DFT results

BeTe(110) contacted by Sc3Si5 / DFT-r2SCAN / interface energy 0.259 J/m²
GaSb(001) contacted by Pd2Si / DFT-r2SCAN / interface energy 0.579 J/m²